Calculated properties

According to LAK on r2SCAN geometries, In2O3 (Ia-3) with B on 3.12% of the In sites (9.5×10²⁰ cm⁻³) (periodic array of neutral dopants, site beside 6 O, at the undoped r2SCAN lattice, site symmetry 1, no spin-orbit coupling) (remark: not checked against measurements; another form is close in energy, and other methods may prefer it) has a doping shift ΔE$_{v}$ of the lowest-energy component of the split VB edge of -0.169 eV, a weight of the lowest split VBM level in the spectral function of 31 %, a doping-induced shift of the second-lowest sublevel of the split valence band edge of 0.104 eV and a second-lowest-sublevel spectral weight of the split valence band edge E$_{v}$ of 42 %.